compound & functional & remark & result \\
\hline
Al(001) on YAlO3(001) (orthorhombic perovskite structure) & r²SCAN+rVV10 with HSE06 band edges & - & electron Schottky barrier 2.86 eV \\
orthorhombic Nb$_{5}$B$_{6}$(010) grown on PbFCl-type lanthanum fluorosulfide (001) & r²SCAN+rVV10 & this method failed a lab check: work of separation & work of separation per unit area 2.01 J m⁻² \\
β-Ga$_{2}$O$_{3}$–β-(Al$_{x}$Ga$_{1-x}$)$_{2}$O$_{3}$ (x = 0.625) heterointerface, (010) orientation, at the in-plane lattice constant of β-Al$_{0.25}$Ga$_{1.75}$O$_{3}$ & a dielectric-dependent hybrid + SOC & - & E$_{c}$(β-Al$_{1.25}$Ga$_{0.75}$O$_{3}$) - E$_{c}$(β-Ga$_{2}$O$_{3}$) 1.297 eV; calculated E$_{g}$(β-Ga$_{2}$O$_{3}$) 5.107 eV; calculated E$_{g}$(β-Al$_{1.25}$Ga$_{0.75}$O$_{3}$) 6.448 eV \\
Si$_{1-x}$Ge$_{x}$ (x = 0.09375)–Si$_{1-x}$Ge$_{x}$ (x = 0.4375) heterointerface, (001) orientation, at the in-plane lattice constant of Si & HSE06 + SOC & - & E$_{c}$(Si$_{0.5625}$Ge$_{0.4375}$) - E$_{c}$(Si$_{0.90625}$Ge$_{0.09375}$) 0.125 eV; E$_{v}$(Si$_{0.90625}$Ge$_{0.09375}$) - E$_{v}$(Si$_{0.5625}$Ge$_{0.4375}$) -0.355 eV; calculated E$_{g}$(Si$_{0.90625}$Ge$_{0.09375}$) 1.046 eV; calculated E$_{g}$(Si$_{0.5625}$Ge$_{0.4375}$) 0.816 eV \\